Simulation summary

(101) face of alpha-cristobalite SiO2 carrying 4.9 hydroxyls per square nanometre as single silanols, Ga atom (bonded to 4 Cl) of intact adsorbed Ga2Cl6, adsorbed at a surface density of 0.61 × 10¹⁴ per cm²
functional: HSE06 ΔSCF on r²SCAN+rVV10 geometries
remark: its lab check passed, but had no case like this; partly dissociated, with a bond stretched by over 18%; its calibration, in a metal, may not carry over
binding energy E_b of the gallium 2p3/2 level with respect to the vacuum level of the surface without adsorbates (calibrated to one measured line): 1124.86 eV

clean β-Ga2O3(010) slab, surface Ga atom (bonded to 3 O, and to Zn of the adsorbate; 0.1 Å below the adsorbate-free surface's top heavy atom) beside reacted ZnEt2 (split into C2H5Zn (on Ga and O) and C2H5 (on Ga)), adsorbed at a surface density of 0.73 × 10¹⁴ per cm²
functional: PBEsol ΔSCF on r²SCAN+rVV10 geometries
remark: its lab check passed, but had no case like this; the surface is metastable, as it has a lower form; its calibration, in a metal, may not carry over; other products may be lower
binding energy E_b of the gallium 2p3/2 level with respect to the vacuum level of the surface without adsorbates (calibrated to one measured line): 1123.08 eV